Simulation summary

formula	space group	method	result
Tm3Lu4Ir2S2	Imm2	PBE	volume 23 Å³ per atom
KAuS	Cmcm	derived from G0W0@HSE06	widening of HSE06's gap by G0W0 0.87 eV